Simulation summary

InGaZnO$_{4}$ quenched into the amorphous state at 270 K ps⁻¹, O atom (bonded to 3 Ga at 1.87 to 1.89 Å), pristine, quenched model 5 by DFT-r2SCAN (remark: such values missed their lab check; a learned potential made the glass) → ¹⁷O NMR quadrupolar coupling parameter C_Q 5.04 MHz, EFG asymmetry parameter η 0.36
amorphous In-Ga-Zn-O (In:Ga:Zn = 2:1:1), O atom (bonded to 2 In and 1 Ga at 1.82 to 2.17 Å) (the higher in coupling of 2 such), pristine, quenched model 5 by HSE06 on r2SCAN geometries (remark: such values missed their lab check; a learned potential made the glass) → ¹⁷O NMR quadrupolar coupling parameter C_Q 5.13 MHz
amorphous InZnO_x (In/Zn = 5/1), O atom (bonded to 4 In; 3.28 Å from the defect) at interstitial H (charge +1; as a hydroxyl; nearest metals In at 2.6 Å, In at 2.7 Å, In at 2.7 Å, In at 2.8 Å and In at 3.0 Å) by LAK on r2SCAN geometries (remark: such values missed their lab check; a learned potential made the glass) → ¹⁷O NMR quadrupolar coupling parameter C_Q 1.45 MHz
amorphous In-Ga-Zn-O (In:Ga:Zn = 3:1:2), O atom (of a hydroxyl; neighbours In at 2.17 Å (which has 6 O), In at 2.19 Å (5 O); H at 0.981 Å; 0.98 Å from the defect) at interstitial H (charge -1; as a hydroxyl; nearest metals In at 2.6 Å, In at 2.7 Å, In at 3.0 Å, In at 3.0 Å and In at 3.1 Å) by DFT-r2SCAN (remark: such values missed their lab check; a learned potential made the glass; the structure isn't a minimum in HSE06; it may ionize in a larger cell; metals trap two of the electrons, and in HSE06 such forms are almost never as stable as charge +1; includes a lasting rearrangement of the glass) → ¹⁷O NMR quadrupolar coupling parameter C_Q -5.70 MHz, EFG asymmetry parameter η 0.57
amorphous InGaO_x (In/Ga = 1/2), O atom (bonded to 1 In and 3 Ga at 1.95 to 2.15 Å), pristine, quenched model 1 by LAK on r2SCAN geometries (remark: such values missed their lab check; a learned potential made the glass) → ¹⁷O NMR quadrupolar coupling parameter C_Q -1.56 MHz
amorphous In-Ga oxide (In:Ga = 1:1), O atom (bonded to 1 In and 2 Ga; to 2 In and 2 Ga without the defect; 1.88 Å from the defect) at interstitial H (charge -1; as a hydroxyl; nearest metals In at 2.4 Å, In at 2.5 Å, Ga at 2.8 Å, In at 2.9 Å and In at 3.0 Å) by LAK on r2SCAN geometries (remark: such values missed their lab check; a learned potential made the glass; it may ionize in a larger cell; metals trap two of the electrons, and in HSE06 such forms are almost never as stable as charge +1; includes a lasting rearrangement of the glass) → ¹⁷O NMR quadrupolar coupling parameter C_Q -2.45 MHz
amorphous GaZnO_x (Ga/Zn = 5/1), O atom (bonded to 2 Ga and 1 Zn; 3.22 Å from the defect) at interstitial H (charge -1; as a hydroxyl; nearest metals Ga at 2.3 Å, Ga at 2.4 Å, Ga at 2.4 Å, Ga at 2.9 Å and Ga at 3.0 Å) by LAK on r2SCAN geometries (remark: such values missed their lab check; a learned potential made the glass; metals trap two of the electrons, and in HSE06 such forms are almost never as stable as charge +1) → ¹⁷O NMR quadrupolar coupling parameter C_Q 4.96 MHz
amorphous In-Zn oxide (In:Zn = 1:5), O atom (bonded to 1 In and 3 Zn; 2.34 Å from the defect) at interstitial H (charge -1; as a hydroxyl; nearest metals Zn at 2.4 Å, Zn at 2.5 Å, Zn at 2.5 Å, Zn at 2.5 Å and Zn at 2.6 Å) by HSE06 on r2SCAN geometries (remark: such values missed their lab check; a learned potential made the glass; it may ionize in a larger cell; metals trap two of the electrons, and in HSE06 such forms are almost never as stable as charge +1) → ¹⁷O NMR quadrupolar coupling parameter C_Q 2.43 MHz
amorphous Ga-Zn oxide (Ga:Zn = 2:1), O atom (bonded to 2 Ga and 1 Zn at 1.84 to 1.93 Å), defect-free, quenched sample 1 by r2SCAN with semicore states (remark: such values missed their lab check; a learned potential made the glass) → ¹⁷O NMR quadrupolar coupling parameter C_Q 5.41 MHz
amorphous In-Ga-Zn oxide (In:Ga:Zn = 2:1:3), O atom (bonded to 2 In, 1 Ga and 1 Zn; 3.40 Å from the defect) at an O vacancy holding one H (charge -1; as H on metal; the missing O was bonded to 2 In and 1 Zn; nearest metals Zn at 1.8 Å, In at 2.1 Å, In at 2.3 Å, In at 3.3 Å and In at 3.4 Å) by DFT-r2SCAN (remark: such values missed their lab check; a learned potential made the glass; metals trap two of the electrons, and in HSE06 such forms are almost never as stable as charge +1; includes a lasting rearrangement of the glass) → ¹⁷O NMR quadrupolar coupling parameter C_Q 3.99 MHz, EFG asymmetry parameter η 0.50
amorphous In-Ga oxide (In:Ga = 3:1), O atom (bonded to 3 In and 1 Ga; 3.87 Å from the defect) at an O vacancy holding two H (charge 0; as two H on metals; the missing O was bonded to 1 In and 2 Ga; nearest metals Ga at 1.9 Å, Ga at 2.0 Å, In at 2.3 Å, In at 3.2 Å and Ga at 3.2 Å) by DFT-r2SCAN (remark: such values missed their lab check; a learned potential made the glass) → ¹⁷O NMR quadrupolar coupling parameter C_Q -2.18 MHz, EFG asymmetry parameter η 0.84
amorphous In-Zn oxide (In:Zn = 1:1), O atom (bonded to 1 In and 3 Zn at 1.94 to 2.23 Å), defect-free, quenched sample 4 by r2SCAN with semicore states (remark: such values missed their lab check; a learned potential made the glass; the sign means little, as η is near 1) → ¹⁷O NMR quadrupolar coupling parameter C_Q 1.98 MHz
amorphous In-Ga-Zn oxide (In:Ga:Zn = 2:1:2), O atom (bonded to 1 In and 2 Zn; 3.01 Å from the defect) at an O vacancy holding one H (charge +1; as H on metal; the missing O was bonded to 2 In and 2 Zn; nearest metals In at 2.1 Å, In at 2.3 Å, Zn at 2.5 Å, Zn at 3.1 Å and In at 3.7 Å) by HSE06 on r2SCAN geometries (remark: such values missed their lab check; a learned potential made the glass) → ¹⁷O NMR quadrupolar coupling parameter C_Q 4.85 MHz
amorphous In-Ga-Zn oxide (In:Ga:Zn = 1:3:2), O atom (bonded to 1 In, 1 Ga and 1 Zn; 2.63 Å from the defect) at an O vacancy holding two H (charge +2; as one H on metal and a hydroxyl; the missing O was bonded to 1 In, 1 Ga and 2 Zn; nearest metals Ga at 1.7 Å, Zn at 2.1 Å, Zn at 2.3 Å, In at 2.8 Å and Ga at 3.5 Å) by HSE06 on r2SCAN geometries (remark: such values missed their lab check; a learned potential made the glass) → ¹⁷O NMR quadrupolar coupling parameter C_Q 5.40 MHz
amorphous In-Ga-Zn-O (In:Ga:Zn = 10:1:1), O atom (bonded to 4 In; 2.90 Å from the defect) at interstitial H (charge -1; as a hydroxyl; nearest metals In at 2.5 Å, In at 2.8 Å, In at 2.8 Å, Ga at 2.8 Å and Zn at 2.9 Å) by DFT-r2SCAN (remark: such values missed their lab check; a learned potential made the glass; it may ionize in a larger cell; metals trap two of the electrons, and in HSE06 such forms are almost never as stable as charge +1; includes a lasting rearrangement of the glass) → ¹⁷O NMR quadrupolar coupling parameter C_Q -2.68 MHz, EFG asymmetry parameter η 0.51
amorphous In-Ga-Zn-O (In:Ga:Zn = 2:3:1), O atom (bonded to 1 In and 2 Ga at 1.85 to 2.15 Å), pristine, quenched model 1 by LAK on r2SCAN geometries (remark: such values missed their lab check; a learned potential made the glass) → ¹⁷O NMR quadrupolar coupling parameter C_Q 4.51 MHz